TaNbO5 (space group P2/m), +1% biaxial strain in the (100) plane; r²SCAN (remark: doubtful); average electron effective mass: 0.69 m0
Pb2GaNbO6 (space group Amm2); AM05 (remark: doubtful); average electron effective mass: 3.04 m0
ordered Mg0.5Cd0.5Si0.5Ge0.5O3 (space group #146); GGA-PBEsol; average electron effective mass: 0.30 m0
MgCd4ZnS6 (space group #156), +1.2% (10-10) biaxial strain; r²SCAN; average electron effective mass: 0.19 m0
orthorhombic tridymite (SiO2) (space group C2221); PBE+D3; average electron effective mass: 0.56 m0; vs experiment: SiO2 (amorphous): electron mass = 0.5 m_e (film, tunnelling effective mass, thermally grown thin oxide, Fowler-Nordheim tunnelling)
GaAl2N3 (space group #156); GGA-PBE; average electron effective mass: 0.24 m0
YLuAl2O6 (space group #164), +1.6% (0001) biaxial strain; LDA (remark: doubtful); average electron effective mass: 0.37 m0
In3GaTe4 (space group P3m1), -1% biaxial strain in the (0001) plane; r2SCAN+D3(BJ); average electron effective mass: 0.12 m0